Simulation summary

formula & symmetry & case & functional & remark & p-projected spin magnetization within the atom's PAW sphere [electrons] \\
\hline
w-AlN & - & C interstitial defect (C$_{\mathrm{i}}$), charge 0, spin 1, about Cs symmetry, nucleus: N with 4 Al at 1.86 to 1.90 Å, 2.98 Å from the atom with the most spin, mean of 2 alike & hybrid DFT (HSE06) & the ground state is unsure & 0.018 \\
monoclinic HfO$_2$ & - & C-for-O substitution (C$_{\mathrm{O}}$), charge +3, spin 1/2, on the O site with 3 Hf at a mean 2.08 Å, about C1 symmetry, nucleus: O with 1 C at 1.38 Å and 2 Hf at 2.20 Å, 1.38 Å from the atom with the most spin & hybrid DFT (HSE06) & - & 0.078 \\
anatase TiO2 & I41/amd & Cu on Ti's site, charge -2, spin 1/2, about C2v symmetry, nucleus: O with 2 Ti at 1.85 to 1.92 Å and 1 Cu at 1.98 Å, 1.98 Å from the atom with the most spin, mean of 2 alike & hybrid DFT (HSE06) & - & 0.030 \\
alpha-quartz SiO2 & P3221 & As on Si's site next to B on Si's site, charge -1, spin 1/2, about C1 symmetry, nucleus: O with 1 B at 1.46 Å and 1 Si at 1.60 Å, 3.9 Å from the atom with the most spin & hybrid DFT (HSE06) & this charge is never the stable one & 0.023 \\